Simulation summary

- α-cristobalite SiO2(101) with 4.9 single silanols per nm², etch step (*CH2)SiF3 + H2O(g) → *CH3 + SiF3(OH)(g) (H2O breaking the last Si-C back bond), 1.63 nm² cell: r²SCAN+rVV10 (remark: not checked against measurements) adsorption energy ΔE_ads of the unreacted species (more negative = more strongly bound) -0.61 eV, ΣE(isolated products) − ΣE(isolated reactants) -0.66 eV, reaction energy from separated reactants to separated products at the most favorable site found -0.72 eV, reaction energy from separated reactants to adsorbed products -1.35 eV, desorption energy of the gas-phase product 0.69 eV
- (110) surface of germanium with one H atop every top-layer Ge atom, etch step (*Ge)(*GeH)GeBr2 + Br2(g) → (*GeH)GeBr3 + *GeBr (Br2 breaking the Ge-Ge back bond; once the site has reacted with 1 HBr), 1.36 nm² cell: RPBE//r²SCAN+rVV10 (remark: not checked against measurements) adsorption energy E_ads prior to reaction, with negative values for exothermic adsorption 0.00 eV, ΔE_rxn (separated reactants → product) -2.44 eV